a GaAs/GaAs$_{1-x}$Sb$_x$ (x = 0.25) heterostructure, (001) orientation, at the in-plane lattice constant of GaAs was studied in HSE06 + SOC, where its E$_c$(GaAs$_{0.75}$Sb$_{0.25}$) - E$_c$(GaAs) equals 0.021 eV, its E$_v$(GaAs) - E$_v$(GaAs$_{0.75}$Sb$_{0.25}$) equals -0.384 eV, its calculated E$_g$(GaAs) equals 1.304 eV and its calculated E$_g$(GaAs$_{0.75}$Sb$_{0.25}$) equals 0.941 eV.

Within HSE06 + SOC, a ZnSe/ZnS$_{1-x}$Se$_x$ (x = 0.5625) heterostructure, (001) orientation, at the in-plane lattice constant of ZnSe is found to have an E$_c$(ZnS$_{0.4375}$Se$_{0.5625}$) - E$_c$(ZnSe) of 0.066 eV, an E$_v$(ZnSe) - E$_v$(ZnS$_{0.4375}$Se$_{0.5625}$) of 0.160 eV, a calculated E$_g$(ZnSe) of 2.323 eV and a calculated E$_g$(ZnS$_{0.4375}$Se$_{0.5625}$) of 2.549 eV.

Within a dielectric-dependent hybrid + SOC, BiGa0.5Sc0.5O3/BaSnO3 on Sr0.5Pb0.5SnO3(001) (remark: this method failed a lab check: barrier for electrons) is found to have an E$_c$(BaSnO$_3$) - E$_c$(BiGa$_{0.5}$Sc$_{0.5}$O$_3$) of -1.079 eV.

an In$_{0.25}$Ga$_{0.75}$As$_{0.5}$Sb$_{0.5}$/In$_{0.0625}$Al$_{0.9375}$As$_{0.3125}$Sb$_{0.6875}$ heterostructure, (110) orientation, at the in-plane lattice constant of AlAs$_{0.375}$Sb$_{0.625}$ was studied in HSE06 + SOC, where its E$_c$(In$_{0.0625}$Al$_{0.9375}$As$_{0.3125}$Sb$_{0.6875}$) - E$_c$(In$_{0.25}$Ga$_{0.75}$As$_{0.5}$Sb$_{0.5}$) equals 0.672 eV, its E$_v$(In$_{0.25}$Ga$_{0.75}$As$_{0.5}$Sb$_{0.5}$) - E$_v$(In$_{0.0625}$Al$_{0.9375}$As$_{0.3125}$Sb$_{0.6875}$) equals 0.232 eV, its calculated E$_g$(In$_{0.25}$Ga$_{0.75}$As$_{0.5}$Sb$_{0.5}$) equals 0.492 eV and its calculated E$_g$(In$_{0.0625}$Al$_{0.9375}$As$_{0.3125}$Sb$_{0.6875}$) equals 1.396 eV.

Within HSE06 + SOC, a Si/Si$_{1-x}$Ge$_x$ (x = 0.75) heterostructure, (001) orientation, at the in-plane lattice constant of Si$_{0.25}$Ge$_{0.75}$ is found to have an E$_c$(Si$_{0.25}$Ge$_{0.75}$) - E$_c$(Si) of 0.693 eV, an E$_v$(Si) - E$_v$(Si$_{0.25}$Ge$_{0.75}$) of -0.396 eV, a calculated E$_g$(Si) of 0.627 eV and a calculated E$_g$(Si$_{0.25}$Ge$_{0.75}$) of 0.925 eV.

an AlSb/InP$_{1-x}$Sb$_x$ (x = 0.25) heterostructure, (001) orientation, at the in-plane lattice constant of InAs was studied in HSE06 + SOC, where its E$_c$(InP$_{0.75}$Sb$_{0.25}$) - E$_c$(AlSb) equals -0.963 eV, its E$_v$(AlSb) - E$_v$(InP$_{0.75}$Sb$_{0.25}$) equals 0.194 eV, its calculated E$_g$(AlSb) equals 1.419 eV and its calculated E$_g$(InP$_{0.75}$Sb$_{0.25}$) equals 0.650 eV.

Within HSE06 + SOC, a Si$_{1-x}$Ge$_x$ (x = 0.625)/Si$_{1-x}$Ge$_x$ (x = 0.03125) heterostructure, (001) orientation, at the in-plane lattice constant of Si is found to have an E$_c$(Si$_{0.96875}$Ge$_{0.03125}$) - E$_c$(Si$_{0.375}$Ge$_{0.625}$) of -0.219 eV, an E$_v$(Si$_{0.375}$Ge$_{0.625}$) - E$_v$(Si$_{0.96875}$Ge$_{0.03125}$) of 0.623 eV, a calculated E$_g$(Si$_{0.375}$Ge$_{0.625}$) of 0.693 eV and a calculated E$_g$(Si$_{0.96875}$Ge$_{0.03125}$) of 1.097 eV.

Within a dielectric-dependent hybrid + SOC, a Ba$_x$Ca$_{1-x}$ZrO$_3$ (x = 0.5)/SrZr$_x$Ti$_{1-x}$O$_3$ (x = 0.25) heterostructure, (001) orientation, at the in-plane lattice constant of NdScO$_3$ (remark: this method failed a lab check: barrier for electrons) is found to have an E$_c$(SrZr$_{0.25}$Ti$_{0.75}$O$_3$) - E$_c$(Ba$_{0.5}$Ca$_{0.5}$ZrO$_3$) of -1.243 eV.

a CdTe/Hg$_x$Mg$_{1-x}$Te (x = 0.6875) heterostructure, (001) orientation, at the in-plane lattice constant of CdTe was studied in HSE06 + SOC, where its E$_c$(Hg$_{0.6875}$Mg$_{0.3125}$Te) - E$_c$(CdTe) equals -0.575 eV, its E$_v$(CdTe) - E$_v$(Hg$_{0.6875}$Mg$_{0.3125}$Te) equals -0.168 eV, its calculated E$_g$(CdTe) equals 1.266 eV and its calculated E$_g$(Hg$_{0.6875}$Mg$_{0.3125}$Te) equals 0.524 eV.

a Cd$_x$Mg$_{1-x}$Te (x = 0.4375)/CdTe heterostructure, (001) orientation, at the in-plane lattice constant of CdTe was studied in HSE06 + SOC, where its E$_c$(CdTe) - E$_c$(Cd$_{0.4375}$Mg$_{0.5625}$Te) equals -0.518 eV, its E$_v$(Cd$_{0.4375}$Mg$_{0.5625}$Te) - E$_v$(CdTe) equals -0.355 eV, its calculated E$_g$(Cd$_{0.4375}$Mg$_{0.5625}$Te) equals 2.139 eV and its calculated E$_g$(CdTe) equals 1.266 eV.

La0.5Y0.5ScO3/K0.5Na0.5TaO3 on La0.5Y0.5ScO3(001) was studied in a dielectric-dependent hybrid + SOC (remark: this method failed a lab check: barrier for electrons), where its E$_c$(K$_{0.5}$Na$_{0.5}$TaO$_3$) - E$_c$(La$_{0.5}$Y$_{0.5}$ScO$_3$) equals -2.481 eV.

a β-Ga$_2$O$_3$/β-(Al$_x$Ga$_{1-x}$)$_2$O$_3$ (x = 0.125) heterostructure, (001) orientation, at the in-plane lattice constant of β-AlGaO$_3$ was studied in a dielectric-dependent hybrid + SOC, where its E$_c$(β-Al$_{0.25}$Ga$_{1.75}$O$_3$) - E$_c$(β-Ga$_2$O$_3$) equals 0.199 eV, its calculated E$_g$(β-Ga$_2$O$_3$) equals 5.256 eV and its calculated E$_g$(β-Al$_{0.25}$Ga$_{1.75}$O$_3$) equals 5.453 eV.

Within HSE06 + SOC, Al0.5Ga0.5As/Al0.0625Ga0.9375As on GaAs(001) is found to have an E$_c$(Al$_{0.0625}$Ga$_{0.9375}$As) - E$_c$(Al$_{0.5}$Ga$_{0.5}$As) of -0.329 eV, an E$_v$(Al$_{0.5}$Ga$_{0.5}$As) - E$_v$(Al$_{0.0625}$Ga$_{0.9375}$As) of -0.253 eV, a calculated E$_g$(Al$_{0.5}$Ga$_{0.5}$As) of 1.956 eV and a calculated E$_g$(Al$_{0.0625}$Ga$_{0.9375}$As) of 1.373 eV.

Within HSE06 + SOC, GaAs0.5Sb0.5/In0.5Al0.5As on InP(001) is found to have an E$_c$(In$_{0.5}$Al$_{0.5}$As) - E$_c$(GaAs$_{0.5}$Sb$_{0.5}$) of 0.022 eV, an E$_v$(GaAs$_{0.5}$Sb$_{0.5}$) - E$_v$(In$_{0.5}$Al$_{0.5}$As) of 0.666 eV, a calculated E$_g$(GaAs$_{0.5}$Sb$_{0.5}$) of 0.741 eV and a calculated E$_g$(In$_{0.5}$Al$_{0.5}$As) of 1.429 eV.

Within HSE06 + SOC, an In$_{0.125}$Al$_{0.8125}$Ga$_{0.0625}$N/Al$_x$Ga$_{1-x}$N (x = 0.125) heterostructure, (0001) orientation, at the in-plane lattice constant of GaN is found to have an E$_c$(Al$_{0.125}$Ga$_{0.875}$N) - E$_c$(In$_{0.125}$Al$_{0.8125}$Ga$_{0.0625}$N) of -0.434 eV, a calculated E$_g$(In$_{0.125}$Al$_{0.8125}$Ga$_{0.0625}$N) of 4.217 eV and a calculated E$_g$(Al$_{0.125}$Ga$_{0.875}$N) of 3.466 eV.

Within HSE06 + SOC, an In$_x$Al$_{1-x}$As (x = 0.8125)/AlSb heterostructure, (001) orientation, at the in-plane lattice constant of InAs is found to have an E$_c$(AlSb) - E$_c$(In$_{0.8125}$Al$_{0.1875}$As) of 1.125 eV, an E$_v$(In$_{0.8125}$Al$_{0.1875}$As) - E$_v$(AlSb) of -0.294 eV, a calculated E$_g$(In$_{0.8125}$Al$_{0.1875}$As) of 0.589 eV and a calculated E$_g$(AlSb) of 1.419 eV.